Computed values

compound, symmetry, theory, reflectivity (450 nm) [%], reflectivity (550 nm) [%], reflectivity (633 nm) [%], reflectivity (650 nm) [%]
orthorhombic YAgAs2, "Pnma, no. 62", r2SCAN, 48, 51, 49, 49
trigonal Mg7Zn2, "P-3m1, no. 164", r2SCAN, 88, 87, 87, 87
hexagonal CaLaMg14, "P-6m2, no. 187", r2SCAN, 82, 83, 84, 84
tetragonal Ti5RuIr4, "P4/mmm, no. 123", r2SCAN, 53, 50, 44, 43
BaAg6In4, P-6, r2SCAN, 64, 59, 71, 73
tetragonal AcOsAl4Si2, "P4/mmm, no. 123", r2SCAN, 51, 49, 48, 48
tetragonal Mg3In4Ga, "I4/mmm, no. 139", r2SCAN, 87, 88, 87, 87
cubic TiMnNiGa, "F-43m, no. 216", r2SCAN, 53, 52, 56, 56
orthorhombic ScHfNi2Al4, "Amm2, no. 38", r2SCAN, 47, 53, 56, 57
tetragonal Y5GeBi4, "I4/m, no. 87", r²SCAN+rVV10, 36, 33, 34, 34
tetragonal CaAu12, "I4/mmm, no. 139", r2SCAN, 45, 60, 74, 75
monoclinic Ca3Ga4Al7, "C2/m, no. 12", r2SCAN, 65, 63, 62, 61